Simulation summary

Task: estimate the r2SCAN+U result for monoclinic F4Mn3O2 (P21/c).
Answer: mean atoms-in-molecules (AIM) charge on Mn 1.83 e, mean atoms-in-molecules (AIM) charge on O -1.17 e and mean atoms-in-molecules (AIM) charge on F -0.79 e

Task: estimate the r²SCAN result for Na5CuO4 (P4/nmm).
Answer: mean atoms-in-molecules (AIM) charge on Na 0.85 e, mean atoms-in-molecules (AIM) charge on Cu 1.03 e and mean atoms-in-molecules (AIM) charge on O -1.32 e

Q: What does r²SCAN give for Cs5Au3F (I4/mcm)?
A: The mean atoms-in-molecules (AIM) charge on Cs is 0.73 e, the mean atoms-in-molecules (AIM) charge on Au is -0.93 e and the mean atoms-in-molecules (AIM) charge on F is -0.89 e.

Q: What does r2SCAN+rVV10 give for NH4I3 (Pnma)?
A: The mean atoms-in-molecules (AIM) charge on N is -1.15 e, the mean atoms-in-molecules (AIM) charge on H is 0.48 e and the mean atoms-in-molecules (AIM) charge on I is -0.25 e.

Q: What does r²SCAN give for tetragonal GeHfZn (P4/nmm)?
A: The mean atoms-in-molecules (AIM) charge on Hf is 1.36 e, the mean atoms-in-molecules (AIM) charge on Zn is 0.01 e and the mean atoms-in-molecules (AIM) charge on Ge is -1.37 e.

Task: estimate the r²SCAN result for orthorhombic Ag4Y3Zn4 (Immm).
Answer: mean atoms-in-molecules (AIM) charge on Y 1.68 e, mean atoms-in-molecules (AIM) charge on Ag -0.79 e and mean atoms-in-molecules (AIM) charge on Zn -0.47 e

Task: estimate the r²SCAN result for MnNiCuAl (F-43m).
Answer: mean atoms-in-molecules (AIM) charge on Mn 0.57 e, mean atoms-in-molecules (AIM) charge on Ni -1.25 e, mean atoms-in-molecules (AIM) charge on Cu -0.93 e and mean atoms-in-molecules (AIM) charge on Al 1.61 e

Q: What does r²SCAN give for orthorhombic Au2BaEu (Pmn21)?
A: The mean atoms-in-molecules (AIM) charge on Ba is 1.19 e, the mean atoms-in-molecules (AIM) charge on Eu is 1.28 e and the mean atoms-in-molecules (AIM) charge on Au is -1.24 e.